Computed values

Task: estimate the DFT (r2SCAN) result for Ce2WC2 (space group P42/mnm).
Answer: minimum tungsten–carbon bond distance d_min 2.08 Å and minimum cerium–carbon bond distance d_min 2.51 Å

Task: estimate the r2SCAN+rVV10 result for orthorhombic Sn3Sb (tin antimonide) (space group C222).
Answer: d_NN(Sn–Sn) 3.04 Å and minimum tin–antimony bond distance d_min 3.07 Å

Task: estimate the r2SCAN+rVV10 result for NbNiTeSe (space group Pmna).
Answer: average interband contribution to Im(ε) in the 800–2500 nm range 14

Task: estimate the DFT (r2SCAN) result for trigonal CaSiTeO6 (space group P312).
Answer: electron mass m* in the basal (ab) plane 0.50 m_e and electron effective mass m_e* along the c direction 0.90 m_e

Task: estimate the r2SCAN+rVV10 result for trigonal KTlZrBr6 (potassium thallium zirconium bromide) (space group P-31c).
Answer: mean atoms-in-molecules (AIM) basin volume for K 22.4 Å3, mean atoms-in-molecules (AIM) basin volume for Tl 33.5 Å3, mean atoms-in-molecules (AIM) basin volume for Zr 12.7 Å3 and mean atoms-in-molecules (AIM) basin volume for Br 41.0 Å3

Q: What does hybrid DFT (HSE06) give for tetragonal Ca11Si4O18S (space group I4/mmm)?
A: The calculated band-gap energy is 5.03 eV.

Q: What does DFT (r2SCAN) give for monoclinic intermetallic La4RuSn2 (space group C2/m)?
A: The E_form is -0.68 eV per atom.

Task: estimate the hybrid DFT (HSE06) result for CsNa2CrH6 (space group Pnnm).
Answer: calculated E_g (direct) 4.02 eV

Task: estimate the r2SCAN shifted to the HSE06 gap result for triclinic AgCu(SeO4)2 (space group P-1).
Answer: refractive index at 589 nm in a direction 16° from the a axis 2.34, RI at 589 nm (vibration direction 48° from b) 2.96 and RI at 589 nm (40° from the c axis) 3.79

Task: estimate the DFT (r2SCAN) result for monoclinic intermetallic Rb2Au2Sn (space group C2/c).
Answer: absorption cross section per unit volume of a small sphere in water from 400 to 700 nm 24 μm²/μm³ and absorption cross section per unit volume of a small sphere in water from 700 to 1350 nm 7.3 μm²/μm³

Q: What does DFT (r2SCAN) give for monoclinic AgSeF5 (space group Cc)?
A: The main component V_zz of the EFG tensor at Ag is 6.48 ×10²¹ V/m², the asymmetry parameter of the electric field gradient at Ag is 0.34, the main component V_zz of the EFG tensor at Se is -22.0 ×10²¹ V/m² and the asymmetry parameter of the electric field gradient at Se is 0.04.

Task: estimate the DFT (r2SCAN) result for orthorhombic intermetallic MnGa3 (space group Pnma).
Answer: magnetization M 0.00 μ_B/atom